DFT results

At the DFT-r2SCAN level, the 8 non-hydroxyl O atoms (those within 4 Å of the defect) at interstitial H (charge -1; as a hydroxyl; nearest metals Zn at 2.5 Å, In at 2.6 Å, In at 2.8 Å, Zn at 2.8 Å and In at 3.5 Å) in a-InZnO (In:Zn = 1:1) (remark: not checked against measurements; a learned potential made the glass; it may ionize in a larger cell; metals trap two of the electrons, and in HSE06 such forms are almost never as stable as charge +1; includes a lasting rearrangement of the glass; without the cell's charged background, about 0.2 eV higher per unit of positive charge) shows a mean initial-state O 1s core-level shift (CLS) in binding energy vs. the same atoms without the defect of 0.24 eV.

According to DFT-r2SCAN, the 12 O atoms (those within 4 Å of the defect) at an O vacancy (charge +2; the missing O was bonded to 3 In and 1 Ga; nearest metals Ga at 2.0 Å, In at 2.3 Å, In at 2.4 Å, In at 2.9 Å and In at 3.5 Å) in a-In–Ga–Zn–O with cation ratio In:Ga:Zn = 10:1:1 (remark: not checked against measurements; a learned potential made the glass; includes a lasting rearrangement of the glass; without the cell's charged background, about 0.2 eV higher per unit of positive charge) has a mean initial-state O 1s core-level shift (CLS) in binding energy vs. the same atoms without the defect of -0.05 eV.